Calculated properties

DFT-HSE06 gives CaLu2Po4 in P2/m, monoclinic a computed band-gap energy of 1.0 eV. DFT-HSE06 gives Tl2Se3 in C2/c a computed band-gap energy of 1.1 eV. DFT-HSE06 gives beta-tellurium monoiodide a computed band-gap energy of 1.3 eV. Measurements on it find a band gap of 0.78 eV (β, single crystal, thermal gap from conductivity, electrical conductivity vs temperature). DFT-r2SCAN predicts that LiMg2Ni2Sb2 in P-4m2, tetragonal has a computed band-gap energy of 0.0 eV. DFT-r2SCAN gives S2I2 in Aea2, orthorhombic a computed band-gap energy of 1.5 eV. DFT-HSE06 gives CsGeIBr2 in P212121, orthorhombic a computed band-gap energy of 3.4 eV. DFT-r2SCAN predicts that ScReSi in P-62m, hexagonal has a computed band-gap energy of 0.0 eV. DD-RSH-CAM with spin-orbit coupling gives CaInBr3 in Cmcm, orthorhombic a computed band-gap energy of 4.5 eV.